Task: estimate the r2SCAN+rVV10 with HSE06 band edges result for Pm-3m NiAl(110) on I-42d MgGeP2(101) (remark: this method failed a lab check: a barrier's change between two metals on one substrate).
Answer: barrier height Φ_Bn 0.87 eV and barrier height Φ_Bp 1.21 eV

Q: What does r2SCAN with HSE06 band edges give for the ZnTe (001)–V3Rh interface (remark: this method failed its lab check)?
A: The barrier height Φ_Bn is 1.33 eV and the barrier height Φ_Bp is 0.63 eV.

Task: estimate the r2SCAN+rVV10 with HSE06 band edges result for a Pm-3m YMg (100) contact to P21/c HfO2 (10-1) (remark: this method failed a lab check: a barrier's change between two metals on one substrate).
Answer: barrier height Φ_Bn 1.06 eV and barrier height Φ_Bp 4.60 eV

Q: What does r2SCAN with HSE06 band edges give for the Cd2SeTe (001)–Zr interface (remark: this method failed a lab check: a barrier's change between two contacts on one III–V crystal; this method failed a lab check: a barrier's change between two nitrides or other such compounds on Si or Ge)?
A: The barrier height Φ_Bn is -0.05 eV and the barrier height Φ_Bp is 1.14 eV.

Q: What does r2SCAN give for interstitial Cl at the TiSi(111)/Si(001) interface (1.12 x 10^14 cm^-2) (remark: another sort of site lies lower; a lone dopant may differ; an idealized interface; this method failed its lab check)?
A: The electron Schottky barrier height is 0.37 eV and the Schottky barrier height for holes is 0.41 eV.

Task: estimate the r2SCAN with HSE06 band edges result for the O-terminated diamond (100)–YIr interface (remark: this method failed its lab check).
Answer: barrier height Φ_Bn 4.81 eV and barrier height Φ_Bp 0.49 eV

Q: What does r2SCAN with HSE06 band edges give for the F-terminated diamond (100)–WB interface (remark: this method failed its lab check)?
A: The barrier height Φ_Bn is 1.55 eV and the barrier height Φ_Bp is 3.75 eV.

Q: What does r2SCAN+rVV10 with HSE06 band edges give for a P6/mmm ThNi2 (10-11) contact to Pnnm RuAs2 (010) (remark: this method failed a lab check: a barrier's change between two metals on one substrate)?
A: The barrier height Φ_Bn is 0.03 eV and the barrier height Φ_Bp is 0.97 eV.

Task: estimate the r2SCAN+rVV10 with HSE06 band edges result for I4/mcm Mo5Si3(110) on F-43m CdS(110) (remark: this method failed a lab check: a barrier's change between two metals on one substrate).
Answer: barrier height Φ_Bn 0.21 eV and barrier height Φ_Bp 1.90 eV

Task: estimate the r2SCAN+rVV10 with HSE06 band edges result for a P63/mmc Ti (10-10) contact to Fddd RuGa2 (010) (remark: this method failed a lab check: a barrier's change between two metals on one substrate).
Answer: barrier height Φ_Bn 0.72 eV and barrier height Φ_Bp -0.13 eV

Task: estimate the r2SCAN with HSE06 band edges result for the 3C-SiC (100)–YGa2 interface (remark: this method failed its lab check).
Answer: barrier height Φ_Bn 0.54 eV and barrier height Φ_Bp 1.68 eV

Task: estimate the r2SCAN+rVV10 with HSE06 band edges result for Fd-3m HfW2(110) on P3121 Te(10-10) (remark: this method failed a lab check: a barrier's change between two metals on one substrate).
Answer: barrier height Φ_Bn 0.31 eV and barrier height Φ_Bp 0.10 eV

Q: What does r2SCAN with hybrid band edges give for amorphous Hf0.6Ti0.4O2 on 4H-SiC (remark: a learned potential made the glass; this method failed a lab check: barrier for electrons)?
A: The conduction-edge offset (barrier for electrons) is 0.229 eV.

Q: What does r2SCAN with hybrid band edges give for amorphous La0.9Ti0.1O0.94N0.4 on 4H-SiC (remark: a learned potential made the glass; this method failed a lab check: barrier for electrons)?
A: The conduction-edge offset (barrier for electrons) is -0.209 eV.

Task: estimate the r2SCAN+rVV10 with HSE06 band edges result for single-layer h-BN contacted by Cu3Au (111).
Answer: barrier height Φ_Bn 3.221 eV and barrier height Φ_Bp 2.40 eV

Q: What does r2SCAN+rVV10 with HSE06 band edges give for monolayer ZrS2 on W(111) (remark: the sheet didn't stay whole; this method failed a lab check: a barrier's change between two contacts, against spectra)?
A: The barrier height Φ_Bn is 0.551 eV and the barrier height Φ_Bp is 1.435 eV.

Q: What does r2SCAN with HSE06 band edges give for the ZnO (000-1)–LaOs2 interface (remark: this method failed its lab check)?
A: The barrier height Φ_Bn is -0.31 eV and the barrier height Φ_Bp is 2.81 eV.

Q: What does r2SCAN+rVV10 with HSE06 band edges give for single-layer ZrNCl contacted by In (101) (remark: this method failed a lab check: a barrier's change between two contacts, against spectra)?
A: The barrier height Φ_Bn is 0.152 eV and the barrier height Φ_Bp is 2.73 eV.

Q: What does r2SCAN+rVV10 with HSE06 band edges give for a Pnma NiGe (001) contact to P42/nmc HfO2 (100) (remark: this method failed a lab check: a barrier's change between two metals on one substrate)?
A: The barrier height Φ_Bn is 2.06 eV and the barrier height Φ_Bp is 4.25 eV.

Q: What does r2SCAN with HSE06 band edges give for the GaSb (110)–TiRe interface (remark: this method failed its lab check)?
A: The barrier height Φ_Bn is 0.26 eV and the barrier height Φ_Bp is 0.28 eV.

Task: estimate the r2SCAN with HSE06 band edges result for the ZnO (10-10)–V2C interface (remark: this method failed its lab check).
Answer: barrier height Φ_Bn -0.20 eV and barrier height Φ_Bp 2.70 eV

Q: What does r2SCAN with hybrid band edges give for amorphous Sr0.6B0.4O0.73N0.31 on GaSb (remark: a learned potential made the glass; this method failed its lab check)?
A: The conduction-edge offset (barrier for electrons) is 1.733 eV and the valence-edge offset (barrier for holes) is 2.643 eV.

Q: What does r2SCAN+rVV10 with HSE06 band edges give for an I4/m Nb21S8 (110) contact to F-43m AlSb (110) (remark: this method failed a lab check: a barrier's change between two metals on one substrate)?
A: The barrier height Φ_Bn is 0.87 eV and the barrier height Φ_Bp is 0.69 eV.

Task: estimate the r2SCAN with HSE06 band edges result for the AlGaSb2 (001)–ErSb interface (remark: this method failed a lab check: a barrier's change between two contacts on one III–V crystal; this method failed a lab check: a barrier's change between two nitrides or other such compounds on Si or Ge; 4f levels left out).
Answer: barrier height Φ_Bn 0.83 eV and barrier height Φ_Bp 0.02 eV

Task: estimate the HSE06 result for Te in place of As at the interface of Pd(001) on GaAs(001) (1.56×10¹⁴ per cm²) (remark: a lone dopant may differ; an idealized interface; the same calculation in r2SCAN failed its lab check on Si and Ge).
Answer: electron Schottky barrier height 0.64 eV and Schottky barrier height for holes 0.71 eV

Task: estimate the r2SCAN+rVV10 with HSE06 band edges result for single-layer HfS2 contacted by Y (0001) (remark: this method failed a lab check: a barrier's change between two contacts, against spectra).
Answer: barrier height Φ_Bn 0.314 eV and barrier height Φ_Bp 1.739 eV

Q: What does r2SCAN+rVV10 with HSE06 band edges give for I41/amd YSi2(101) on P42/mnm NiF2(100) (remark: this method failed a lab check: a barrier's change between two metals on one substrate)?
A: The barrier height Φ_Bn is 2.23 eV and the barrier height Φ_Bp is 3.76 eV.

Task: estimate the r2SCAN+rVV10 with HSE06 band edges result for TiN (001) bonded to AlN (11−20).
Answer: barrier height Φ_Bn 2.41 eV

Task: estimate the r2SCAN+rVV10 with HSE06 band edges result for a R-3m Bi3Se4 (0001) contact to R-3 ZnSnF6 (01-12) (remark: this method failed a lab check: a barrier's change between two metals on one substrate).
Answer: barrier height Φ_Bn 0.15 eV and barrier height Φ_Bp 6.18 eV

Q: What does r2SCAN with HSE06 band edges give for the Si (110)–Gd3Si5 interface, with Sr segregated at the interface (remark: this method failed its lab check; 4f levels left out)?
A: The barrier height Φ_Bn is 0.42 eV and the barrier height Φ_Bp is 0.70 eV.

Task: estimate the r2SCAN+rVV10 with HSE06 band edges result for Cmc21 WP2(010) on I-42m Ag2ZnSnS4(103) (remark: this method failed a lab check: a barrier's change between two metals on one substrate).
Answer: barrier height Φ_Bn 0.21 eV and barrier height Φ_Bp 1.11 eV

Task: estimate the r2SCAN with HSE06 band edges result for the GaN (0001)–NbPt2 interface (remark: this method failed its lab check).
Answer: barrier height Φ_Bn 0.97 eV and barrier height Φ_Bp 2.19 eV